[vdW-DF2] rhombohedral PbTiI6 (R3, rhombohedral): shear modulus (VRH average) = 8.03 GPa, modulus of elasticity (Hill average) = 20.90 GPa, C11 = 29.61 GPa, C12 = 13.01 GPa, C13 = 10.96 GPa
[DFT (PBEsol)] monoclinic Pd3Ni5 (Pm, monoclinic): unit-cell parameter a = 4.481 angstrom, unit-cell edge length b = 2.614 angstrom, c = 8.335 angstrom, theoretical density = 10.42 g/cm³, average nearest-neighbor distance = 2.479 angstrom, lattice angle β of the conventional cell = 90.29 deg